Formula  System  Functional  Remark  ¹⁷O quadrupole coupling constant (C_Q) [MHz]
amorphous InGaZnO4 of low density (5.24 g/cm³)  O atom (bonded to 1 Ga and 3 Zn; to 1 Ga and 2 Zn without the defect; 2.87 Å from the defect) at an O vacancy holding one H (charge +1; as H on metal; the missing O was bonded to 1 In, 2 Ga and 1 Zn; nearest metals Ga at 2.0 Å, Ga at 2.0 Å, Zn at 2.1 Å, In at 2.4 Å and Zn at 3.7 Å)  HSE06 on r2SCAN geometries  such values missed their lab check; a learned potential made the glass; the structure isn't a minimum in HSE06  -2.64